DFT results

Calculations on KLa2NbO6 [C2/m] with MACE-MPA-0 (machine-learned potential) yield a min. optical phonon freq. at Γ (imag. as negative) of 86.77 1/cm.